Computed values

[r2SCAN meta-GGA] Fe5Pt3 [Cmmm], (221) surface: work function = 4.81 eV
[r2SCAN meta-GGA] U2NiC3 (102) [#62]: work function = 3.50 eV
[DFT-LDA] B2 ZrZn (111): work function = 4.17 eV
[r2SCAN meta-GGA] Zr5O2 [C2/c], (22-1) surface: work function = 3.61 eV
[r2SCAN meta-GGA] LaCuSb2 (102) [#129]: work function = 3.80 eV
[r2SCAN meta-GGA] Zr4Ta2C5 (10-1) [#12]: work function = 3.54 eV
[r2SCAN meta-GGA] U2Ru2Sn (111) [#127]: work function = 3.45 eV
[r²SCAN+rVV10] TaNb5C4 (001) [#12]: work function = 3.38 eV